According to DFT (LDA), W4Ta7Mo5 (P-43m, #215) (remark: doubtful) has a RI at 193 nm of 0.940.

When Mg2Si (Fm-3m) is measured, the refractive index is 4 (at 550 nm, approximate value). According to HSEsol, Mg2Si (Fm-3m) (remark: doubtful) has a RI at 193 nm of 0.659.

At the TASK level, Al6AsP5 (R3, #146) (remark: doubtful) shows a RI at 193 nm of 2.472.

According to DFT-PBEsol, B2 RuAl (Pm-3m) has a RI at 193 nm of 2.811 and an extinction coefficient κ (λ = 193 nm) of 1.022.

At the hybrid DFT (HSE06) level, Lu4Te3S2O2 (C2, #5) shows a RI at 193 nm of 2.279 and an extinction coefficient κ (λ = 193 nm) of 1.755.

According to DFT-PBEsol, ordered W0.25Mo0.75 (Fm-3m, #225) has a RI at 193 nm of 0.919.